Calculated properties

| formula | symmetry | case | functional | remark | result | expt. |
|---|---|---|---|---|---|---|
| Zn4SeS2Te | Cm | - | r2SCAN meta-GGA | - | mass density 4.905 g/cm3; avg. NN distance rNN 2.391 Å; a-axis length 14.80 Å; unit-cell parameter b 3.990 Å; length of lattice vector c 6.893 Å; ∠(a, c) of the conventional cell 117.7 deg | - |
| Sb3AsO4F4 | #1 | - | r2SCAN+D3(BJ) | - | mass density 4.727 g/cm3; a-axis length 5.277 Å; unit-cell parameter b 6.457 Å | - |
| In2AuPt | #164 | - | r2SCAN meta-GGA | - | mass density 12.08 g/cm3; avg. NN distance rNN 2.744 Å; a-axis length 4.250 Å; length of lattice vector c 5.466 Å; average of the 8 shortest interatomic distances from the Pt site 2.750 Å | - |
| RuNb | #59 | - | GGA-PBEsol | - | mass density 10.32 g/cm3; avg. NN distance rNN 2.643 Å; a-axis length 2.832 Å; unit-cell parameter b 4.606 Å; length of lattice vector c 4.787 Å; average of the 12 shortest interatomic distances from the Nb site 2.821 Å | - |
| HgGa2Se4 | P-42m | - | HSE06 hybrid DFT | - | mass density 5.915 g/cm3; avg. NN distance rNN 2.469 Å; a-axis length 5.517 Å; length of lattice vector c 6.049 Å; average of the 4 shortest interatomic distances from the Hg site 2.654 Å | HgGa2Se4 (defect chalcopyrite, I-4): density = 6.18 g/cm³ |
| GaAl2PdSr2 | #187 | - | GGA-PBEsol | - | mass density 4.459 g/cm3; avg. NN distance rNN 2.797 Å; a-axis length 4.338 Å; length of lattice vector c 9.263 Å; average nearest-neighbor distance around Ga (CN = 3) 2.505 Å; average nearest-neighbor distance around Al (CN = 3) 2.505 Å | - |
| epsilon-Hf3N2 | - | - | r2SCAN+D3(BJ) | - | mass density 13.63 g/cm3; avg. NN distance rNN 2.262 Å; a-axis length 3.199 Å; length of lattice vector c 23.24 Å; mean distance between the Hf site and its first-shell neighbors 2.267 Å | a = 3.206, c = 23.26 Å (ε, X-ray powder diffraction) |
| WVO2 | #166 | - | GGA-PBEsol | - | mass density 10.61 g/cm3; avg. NN distance rNN 2.009 Å; a-axis length 2.709 Å; length of lattice vector c 19.71 Å; average of the 2 shortest interatomic distances from the W site 2.045 Å | - |
| TiRhAl6 | P4/mmm | - | r2SCAN meta-GGA | - | mass density 4.351 g/cm3; avg. NN distance rNN 2.719 Å; a-axis length 3.894 Å; length of lattice vector c 7.871 Å; average of the 12 shortest interatomic distances from the Rh site 2.723 Å | - |
| Nb3VC2N2 | #123 | - | r2SCAN meta-GGA | - | mass density 7.541 g/cm3; avg. NN distance rNN 2.184 Å; a-axis length 4.368 Å; length of lattice vector c 4.405 Å; average of the 6 shortest interatomic distances from the V site 2.190 Å | - |
| chromium(III) phosphide | #63 | - | GGA-PBEsol | - | mass density 6.004 g/cm3; avg. NN distance rNN 2.232 Å; a-axis length 2.968 Å; unit-cell parameter b 7.951 Å; length of lattice vector c 3.889 Å; average of the 2 shortest interatomic distances from the P site 2.261 Å | CrP (Pnma): density = 5.484 g/cm³ (X-ray) |
| ZnCu2GeTe2Se2 | #1 | - | r2SCAN meta-GGA | - | mass density 5.773 g/cm3; avg. NN distance rNN 2.455 Å; a-axis length 5.810 Å; unit-cell parameter b 5.814 Å; length of lattice vector c 7.058 Å; average nearest-neighbor distance around Te (CN = 4) 2.595 Å | - |
| CdCuAgGeSeS3 | #1 | - | r2SCAN meta-GGA | - | mass density 5.000 g/cm3; avg. NN distance rNN 2.344 Å; a-axis length 5.654 Å; unit-cell parameter b 5.697 Å; length of lattice vector c 6.752 Å; average nearest-neighbor distance around Se (CN = 4) 2.535 Å | - |
| magnesium orthogermanate | #70 | - | r2SCAN meta-GGA | - | mass density 3.957 g/cm3; avg. NN distance rNN 1.823 Å; a-axis length 5.995 Å; unit-cell parameter b 9.601 Å; length of lattice vector c 10.80 Å; average of the 6 shortest interatomic distances from the Mg site 2.175 Å | Mg2GeO4 (olivine, Pnma): density = 4.04 g/cm³ |
| Au2RbCsO4 | #38 | - | r2SCAN meta-GGA | - | mass density 6.017 g/cm3; avg. NN distance rNN 2.229 Å; a-axis length 6.046 Å; unit-cell parameter b 4.957 Å; length of lattice vector c 12.46 Å; average nearest-neighbor distance around Rb (CN = 6) 3.030 Å | - |
| LaAgSi | I41md | - | r2SCAN meta-GGA | - | mass density 6.379 g/cm3; avg. NN distance rNN 2.775 Å; a-axis length 4.323 Å; length of lattice vector c 15.31 Å; average of the 3 shortest interatomic distances from the Ag site 2.524 Å | - |
| Pd4Zn2CdSn | P4/mmm | - | r2SCAN meta-GGA | - | mass density 10.39 g/cm3; avg. NN distance rNN 2.723 Å; a-axis length 4.421 Å; length of lattice vector c 6.439 Å; average of the 8 shortest interatomic distances from the Cd site 2.759 Å | - |
| CuAu-ordered GaAlN2 | - | m/n superlattice, m = 1, n = 1 | r2SCAN meta-GGA | - | mass density 4.745 g/cm3; avg. NN distance rNN 1.906 Å; a-axis length 3.141 Å; length of lattice vector c 4.425 Å; average nearest-neighbor distance around Al (CN = 4) 1.891 Å; average nearest-neighbor distance around Ga (CN = 4) 1.951 Å | - |
| WNb2TaO6 | #146 | - | r2SCAN meta-GGA | - | mass density 9.516 g/cm3; avg. NN distance rNN 2.093 Å; a-axis length 4.844 Å; length of lattice vector c 16.65 Å; average nearest-neighbor distance around Nb (CN = 6) 2.139 Å; average nearest-neighbor distance around Ta (CN = 6) 2.105 Å | - |
| Ti6Si2C | #189 | - | r2SCAN meta-GGA | - | mass density 4.654 g/cm3; avg. NN distance rNN 2.465 Å; a-axis length 6.710 Å; length of lattice vector c 3.252 Å; average of the 9 shortest interatomic distances from the Si site 2.620 Å | - |
| TaNb5S6 | P-31m | - | r2SCAN meta-GGA | - | mass density 7.458 g/cm3; avg. NN distance rNN 2.517 Å; a-axis length 5.696 Å; length of lattice vector c 6.640 Å; average nearest-neighbor distance around Nb (CN = 6) 2.524 Å; average nearest-neighbor distance around Ta (CN = 6) 2.511 Å | - |
| Hf3S2 | I4/mmm | - | r2SCAN+D3(BJ) | - | mass density 10.81 g/cm3; avg. NN distance rNN 2.609 Å; a-axis length 3.472 Å; length of lattice vector c 15.27 Å; average of the 5 shortest interatomic distances from the S site 2.609 Å | - |
| BeMgGe2P4 | #82 | - | r2SCAN meta-GGA | - | mass density 3.183 g/cm3; avg. NN distance rNN 2.282 Å; a-axis length 5.427 Å; length of lattice vector c 10.71 Å; average of the 4 shortest interatomic distances from the Ge site 2.340 Å | - |
| Ca2Mn4N2AsP | Amm2 | - | GGA-PBEsol | not the ground state | mass density 5.612 g/cm3; avg. NN distance rNN 2.030 Å; a-axis length 6.871 Å; unit-cell parameter b 3.604 Å; length of lattice vector c 10.37 Å; average nearest-neighbor distance around P (CN = 6) 2.301 Å | - |
| cubic perovskite rubidium trifluorozincate | #221 | - | r2SCAN meta-GGA | - | mass density 4.982 g/cm3; avg. NN distance rNN 2.224 Å; a-axis length 4.107 Å; average of the 12 shortest interatomic distances from the Rb site 2.904 Å | a = 4.11 Å (cubic perovskite, low-temperature phase) |
| Al3PdTi2 | #166 | - | r2SCAN meta-GGA | - | mass density 4.972 g/cm3; avg. NN distance rNN 2.649 Å; a-axis length 5.203 Å; length of lattice vector c 12.10 Å; average of the 16 shortest interatomic distances from the Ti site 3.033 Å | - |
| CuAgBr2Cl2 | C2 | - | rVV10 | not the ground state | mass density 4.430 g/cm3; avg. NN distance rNN 2.407 Å; a-axis length 13.50 Å; unit-cell parameter b 7.256 Å; length of lattice vector c 7.207 Å; ∠(a, c) of the conventional cell 121.3 deg | - |
| InHgPSe | #160 | - | r2SCAN meta-GGA | - | mass density 6.438 g/cm3; avg. NN distance rNN 2.538 Å; a-axis length 4.237 Å; length of lattice vector c 21.17 Å; average of the 4 shortest interatomic distances from the P site 2.542 Å | - |
| NaCsSe | #187 | - | r2SCAN meta-GGA | - | mass density 3.602 g/cm3; avg. NN distance rNN 3.163 Å; a-axis length 4.885 Å; length of lattice vector c 5.239 Å; average of the 3 shortest interatomic distances from the Se site 2.820 Å | - |
| Cr3N | #182 | - | r2SCAN meta-GGA | - | mass density 7.055 g/cm3; avg. NN distance rNN 1.903 Å; a-axis length 4.634 Å; length of lattice vector c 4.303 Å; average of the 2 shortest interatomic distances from the Cr site 1.903 Å | - |
| IrFeSi8 | #65 | - | GGA-PBEsol | - | mass density 5.295 g/cm3; avg. NN distance rNN 2.307 Å; a-axis length 5.390 Å; unit-cell parameter b 10.28 Å; length of lattice vector c 5.350 Å; average of the 8 shortest interatomic distances from the Ir site 2.422 Å | - |
| Au2BeI3Br | #8 | - | GGA-PBEsol | - | mass density 6.491 g/cm3; avg. NN distance rNN 2.411 Å; a-axis length 9.074 Å; unit-cell parameter b 8.241 Å; length of lattice vector c 7.425 Å; ∠(a, c) of the conventional cell 127.3 deg | - |